DFT results

compound & system & theory & remark & change in zero-point energy from the separated reactants to the product [eV] \\
\hline
clean Si(001)-2×1 & reaction NH3(g) → NH2* + H* (dissociative adsorption) at neighbouring atoms of two dimers in one row (bare Ge and bare Ge), 2.36 nm² cell & r2SCAN+rVV10 & a state with two lone dangling bonds may have a lower, spin-polarized form & -0.02 \\
stepped Si(001)-(2×1) with nonrebonded SB steps, H-terminated except at the reaction site & reaction GeCl2(g) → GeCl2* (addition to dangling bonds; the Ge atom bridges the two sites) at two neighbouring atoms of a step's edge (bare Si and bare Si), 4.73 nm² slab cell & r2SCAN+rVV10 & - & 0.05 \\